Calculated properties

According to DFT-r2SCAN, Li2InPb [Fm-3m, #225] (+1% biaxial strain parallel to (001)) has a ρ of 6.745 g/cm³, a mean NN distance of 2.995 angstrom, a shortest Pb nearest-neighbour distance of 2.995 angstrom, a maximum first-shell bond length around lead of 2.995 angstrom and an ε_zz (z normal to the (001) plane) of -1.089 %.
According to DFT-r2SCAN, In5GaAs6 [P31m, #157] has a ρ of 5.512 g/cm³, a mean NN distance of 2.564 angstrom, an a-axis lattice constant of 7.372 angstrom, a length of lattice vector c of 6.998 angstrom and an average distance from the As site to its 4 nearest neighbors of 2.614 angstrom.
According to DFT-PBEsol, Pb2GeSn [R3m] has a ρ of 7.321 g/cm³, a mean NN distance of 2.775 angstrom, an a-axis lattice constant of 4.542 angstrom, a length of lattice vector c of 23.07 angstrom and an average distance from the Pb site to its 4 nearest neighbors of 2.890 angstrom.
At the DFT-PBEsol level, iron palladium [R-3m, #166] (at 1.5 GPa) shows a ρ of 10.24 g/cm³, a mean NN distance of 2.636 angstrom and a d_min(Pd–any atom) of 2.636 angstrom.
According to DFT-PBEsol, rutile niobium dioxide [P42/mnm, #136] has a ρ of 5.930 g/cm³, a mean NN distance of 2.011 angstrom, an a-axis lattice constant of 4.926 angstrom, a length of lattice vector c of 2.882 angstrom and an average distance from the Nb site to its 6 nearest neighbors of 2.044 angstrom. In experiments on it, the density is 5.9 g/cm³ (rutile type) and a = 4.84 Å (rutile).
According to DFT-PBEsol, 2H-SiC [P63mc] has a ρ of 3.214 g/cm³, a mean NN distance of 1.884 angstrom, an a-axis lattice constant of 3.078 angstrom, a length of lattice vector c of 5.051 angstrom and a d_min(Si–any atom) of 1.884 angstrom. Experiment gives it a density of 3.2 g/cm³ (2H wurtzite, single crystal, X-ray density, X-ray diffraction) and a = 3.081, c = 5.039 Å (α, wurtzite).
According to DFT-PBEsol, Sr2ZrSnO6 [P4/mmm, #123] has a ρ of 5.798 g/cm³, a mean NN distance of 2.207 angstrom, an a-axis lattice constant of 4.111 angstrom, a length of lattice vector c of 8.154 angstrom and an average distance from the Sn site to its 6 nearest neighbors of 2.043 angstrom.
According to DFT-PBEsol, Cs4PtNiH4 [P4/mmm, #123] has a ρ of 5.377 g/cm³, a mean NN distance of 2.191 angstrom, an a-axis lattice constant of 4.329 angstrom, a length of lattice vector c of 13.01 angstrom and an average distance from the Cs site to its first coordination shell of 3.232 angstrom.
At the DFT-PBE level, HgBe3S4 [Cm, #8] shows a ρ of 4.278 g/cm³, a mean NN distance of 2.166 angstrom, an a-axis lattice constant of 13.55 angstrom, a b-axis length of 3.582 angstrom, a length of lattice vector c of 6.362 angstrom and a conventional unit cell angle β of 116.5 deg.
At the DFT-PBEsol level, Ca2InSb [Amm2] shows a ρ of 4.489 g/cm³, a mean NN distance of 3.090 angstrom, an a-axis lattice constant of 4.354 angstrom, a b-axis length of 4.635 angstrom, a length of lattice vector c of 11.61 angstrom and an average distance from the In site to its 9 nearest neighbors of 3.227 angstrom.
According to DFT-PBEsol, Ba2CaTeO6 [I4/m] has a ρ of 6.083 g/cm³ and an a-axis lattice constant of 5.915 angstrom. As measured, Ba2CaTeO6 (perovskite-type, Fm-3m) has a density of 6.04 g/cm³ (X-ray density).
According to DFT-PBEsol, CsRbHfI6 [F-43m, #216] has a ρ of 5.092 g/cm³, a mean NN distance of 3.098 angstrom, an a-axis lattice constant of 11.47 angstrom and an average distance from the Hf site to its 6 nearest neighbors of 2.824 angstrom.